Simulation summary

Calculations on ScCoB4 (#55) with r²SCAN yield a frequency of the highest phonon mode of 1007 cm-1, an arithmetic mean of the phonon frequencies of 508 cm-1, a θD (from mean phonon frequency) of 975 K, a widest phononic band gap of 16 cm-1, a zero-point energy correction of 94.5 meV atom⁻¹ and a specific heat cv at 298 K of 0.636 J/(g K).
With r2SCAN + spin-orbit coupling, we obtain for Cu3TaTe3Se (#160) (remark: The undoped crystal's own electrons and holes change the coefficient by 10 μV/K or more up to 10¹⁸ per cm³ at 900 K, and the second set's often at heavier doping and lower temperature too. Those values hang on the gap, and on giving electrons and holes the same relaxation time. r2SCAN usually makes a gap too narrow. HSE06 gives these bands a gap of 1.60 eV) an undoped Seebeck coefficient at 600 K of 397 μV/K and an undoped Seebeck coefficient at 900 K of 262 μV/K.